Calculated properties

With r²SCAN, we obtain for Ag3ZnIn3 in No. 148 an energy of formation of 0.0 eV per atom.
Calculations on Mg2CdTeSe2 in No. 9 with the study of doping limits (r2SCAN+rVV10, against HSE06's band edges) yield a p-type doping limit above the valence-band top of 0.02 eV, a n-type doping limit below the conduction-band bottom of -0.13 eV and a higher doping limit of 0.02 eV.